Compound & Symmetry & Case & Functional & Remark & Result \\
\hline
near-interface V_Ga for SiO$_2$ on polar-face GaN & - & distance from interface 1 3.3 Å, within GaN, (0001) Ga-face in contact with SiO$_2$ & TASK & one site in one model; one charge is only metastable; the defect moves or rebonds away from this site; the same calculation in HSE06 missed its lab check & E$_t$ − E$_v$ (+4/+3), GaN -0.76 eV \\
c-indium(III) oxide & - & fluorine on the oxygen site adjacent to zinc on the indium site (F$_{\mathrm{O}}$–Zn$_{\mathrm{In}}$), charge +1, spin 1/2, on the In site with 6 O at a mean 2.19 Å, about C1 symmetry, nucleus: In with 6 O at 2.12 to 2.39 Å, 4.78 Å from the atom with the most spin & hybrid DFT (HSE06) & the isotropic part lacks core polarization & ¹¹⁵In hyperfine A-tensor eigenvalue with the smallest absolute value -161 MHz; indium-115 hyperfine tensor eigenvalue with the second-largest absolute value -166 MHz; A(¹¹⁵In) principal value (largest in magnitude) -167 MHz \\
zero-bias MIM junction of FE Hf$_{0.5}$Zr$_{0.5}$O$_2$(001) (Pca2_1) with Mo(110) on both sides & - & 8 cation planes thick, ordered alloy, bcc Mo strained to fit the film, abrupt single-domain model, polarization counted from cubic fluorite, with Hf in place of all the outermost cations at its top interface, polarized toward the top interface & LDA on r2SCAN+rVV10 geometries & not checked against measurements & top-interface n-type SBH change from its stoichiometric value 0.04 eV \\
titanium silicon carbide & P6$_3$/mmc, hexagonal & vacancy-assisted sodium migration, substitutional on the Si site, paired with V_Si & RPBE on r2SCAN geometries & not checked against measurements & vacancy–solute binding energy, positive for attraction -0.05 eV \\
Ca-doped polar orthorhombic Hf$_{0.5}$Zr$_{0.5}$O$_2$ (Pca2₁) with Ca on 6.25% of cation sites and charge-compensating vacancies on 3.12% of O sites & - & (001) film under 0% biaxial strain, one quasirandom Hf$_{15}$Zr$_{15}$Ca$_2$O$_{62}$ supercell, lowest of the unconstrained polarization-reversal paths found, 32 f.u. reversed & r2SCAN+rVV10 & - & saddle-point volume per cation site 33.92 Å³; calculated band-gap energy (at the transition state) 4.1 eV \\
[Ir(C$_2$H$_3$N$_3$)(OH)(H$_2$O)$_4$]2+ in water & - & octahedral, singlet, ligand bound by 1 ring N, protonated at ring N; ligand, in any protonation state: 1,2,4-triazole & ωB97M-V/SMD//B3LYP-D4 with no outer waters & - & HOMO level -9.259 eV; lowest unoccupied molecular orbital (LUMO) energy (state may be diffuse) 0.404 eV; ΔG$_{solv}$ (implicit solvent) -859.3 kJ mol⁻¹; magnitude of the dipole moment with the center of mass as origin 5.30 D \\
α-cristobalite SiO$_2$(101) surface with 4.9 single silanol groups per nm² & - & band of the skeletal bend at CH bonded to two C and Hf (the lower in wavenumber of 2 such; 4 modes per cell) at the reacting site after the step O-Hf(C5H5)2Cl* + H2O → O-Hf(C5H5)2(OH)* + HCl (earlier: HfCp2Cl2 binds at O-H and loses Cl as HCl), supercell cross-section 1.6 nm² & r2SCAN+rVV10 & such values missed their lab check in r2SCAN+rVV10; the product may have lower forms & lowest harmonic frequency in the band 628 cm^-1; highest harmonic frequency in the band 640 cm^-1 \\
amorphous InGaZnO4 & - & reaction In-O + HBr → In-Br + H-O of one molecule with one In-O bond, at one 2.07 Å bond picked for a low product, with the attacked In bonded to 6 O, and the leaving O to 1 Ga and 2 In at angles of 98° and 159° to the bond, in the product & r2SCAN+rVV10 & a learned potential made the glass; other bonds change too; the molecule falls apart with no barrier & Bader effective charge of the In being attacked 1.88 e; net atomic charge of the leaving O from Bader analysis -1.32 e; Bader charge of the molecule-derived Br -0.58 e; transferred-H Bader charge 0.62 e \\
HZO & Pc, monoclinic & tungsten on the hafnium site adjacent to a hydrogen interstitial defect (W$_{\mathrm{Hf}}$–H$_{\mathrm{i}}$), polar orthorhombic phase, Hf and Zr in alternate (001) planes, charge 0, spin 1/2, about C1 symmetry, nucleus: W with 1 H at 1.65 Å and 7 O at 2.05 to 2.22 Å, part of the defect and with the most spin & DD-PBE0 on HSE06 geometries & transition-metal guests' couplings missed their lab check; the orbital term is left out, and may be large; the isotropic part lacks core polarization & dipolar hyperfine constant T(¹⁸³W) (A∥ = A$_{iso}$ + 2T) -34.7 MHz \\
aqueous-phase silicon–nitrogen bond scission by two HF in silicon nitride modeled as the Si(NH$_2$)(OH)$_2$-N(SiH$_3$)$_2$ cluster & - & explicit solvation by 3 extra waters, 1 molar etchant in preassociated form, associative channel, distinct from the lowest channel identified & LC-ωPBE-D3(BJ)/SMD//B3LYP-D4 & this method missed its lab check; ωB97M-V's Si-N barriers are far below those from measured etch rates & largest free energy barrier at 25 °C measured from the reactants or any preceding minimum 32.4 kJ mol⁻¹ \\
Y$_2$Si$_2$O$_7$ in non-crystalline form & - & one N2 molecule, lowest-energy site in one cell, centered 2.23 Å from the nearest atom of the pristine glass, shortest contact N–O 2.57 Å & r2SCAN on r2SCAN+rVV10 geometries & not checked against measurements; a learned potential made the glass; bonds of the glass change & E(host + dissolved gas) − E(host) − E(free gas) 0.61 eV \\
non-crystalline In-Zn oxide of metal composition In:Zn = 5:1 & - & O atom (bonded to 4 In; 3.35 Å from the defect) at an O vacancy (charge 0; the missing O was bonded to 1 In and 2 Zn; nearest metals Zn at 1.6 Å, Zn at 1.6 Å, In at 1.8 Å, In at 3.1 Å and In at 3.6 Å) & HSE06 on r2SCAN geometries & such values missed their lab check; a learned potential made the glass & NQCC C_Q for ¹⁷O 2.60 MHz \\